First-principles data

Task: estimate the DFT (r2SCAN) result for magnesium indium selenide in I4̄2m, #121.
Answer: calculated band gap 1.55 eV

Q: What does r2SCAN+rVV10 give for Hf1 Mg1 O6 Sc1 Y1 in R3, #146 ((0001) biaxial strain, ε = -1.2%)?
A: The calculated band gap is 5.19 eV.

Q: What does HSE06+D3(BJ) give for Nb1 Pt2 S3 Se3 in P3m1, #156?
A: The calculated band gap is 0.00 eV.

Q: What does DFT (r2SCAN) give for Ba4 Bi1 O10 P3 in P1, #1 (remark: doubtful: this method may have relaxed the cell to another structure than the given one)?
A: The calculated band gap is 2.97 eV.

Task: estimate the hybrid DFT (HSE06) result for Cd2MgSeTe2 in Cm.
Answer: calculated band gap 1.91 eV

Task: estimate the rVV10 result for S6 Ta1 Zr2 in P3̄m1, #164.
Answer: calculated band gap 0.00 eV

Q: What does r2SCANh give for magnesium titanate in C2/m, #12 (fixed MgSiO₃ cell)?
A: The calculated band gap is 5.10 eV.
In the lab, unstrained MgTiO3 (geikielite, R-3) shows a band gap of 3.7 eV.

Task: estimate the hybrid DFT (HSE06) result for TaNiCo4 in F-43m.
Answer: calculated band gap 0.00 eV

Q: What does DD-r2SCANH give for zinc thioaluminate in R3̄m, #166?
A: The calculated band gap is 3.07 eV.
As measured, ZnAl2S4 (spinel, Fd-3m) has a band gap of 3.42 eV.

Task: estimate the AM05 result for Ga2 Mn1 Ni3 in P3̄m1, #164 ((0001) biaxial strain, ε = -1.5%).
Answer: calculated band gap 0.00 eV

Q: What does hybrid DFT (HSE06) give for BaAu2SiTe3Se in P1 (+0.8% uniaxial strain along [100])?
A: The calculated band gap is 1.43 eV.

Task: estimate the DFT-PBEsol result for Hg3 Mg1 S3 Te1 in Pmn2₁, #31.
Answer: calculated band gap 0.27 eV

Task: estimate the hybrid DFT (HSE06) result for Al1 B2 N3 in Cm, #8 (-2% strain applied along the [100] axis).
Answer: calculated band gap 4.00 eV

Q: What does hybrid DFT (HSE06) give for Ni4 O8 Si1 Sn1 in F4̄3m, #216 (under 2 GPa)?
A: The calculated band gap is 3.49 eV.

Task: estimate the rVV10 result for At2 Zn1 in C2/c, #15 (remark: doubtful: it relaxed to a cell whose proportions differ from the given one's by over 8%).
Answer: calculated band gap 1.45 eV

Q: What does HISS+SOC give for Ga1 Sb3 Se4 Te2 in Cm, #8?
A: The calculated band gap is 0.76 eV.